Computed values

With rev-vdW-DF2, we obtain for cyclo[CH(SiH2)CHCHCHCH] adsorbed on Mo/Si-terminated tetragonal MoSi2(110) a d_min(Si_ads-Si_surf) of 2.40 Å, a shortest Si–Mo bond length between adsorbate and surface of 2.55 Å, a shortest H–Mo bond length between adsorbate and surface of 1.88 Å, a shortest C–Mo bond length between adsorbate and surface of 2.35 Å, a shortest C–Si bond length between adsorbate and surface of 1.96 Å and a d_max(Si-H) within the adsorbate of 1.66 Å.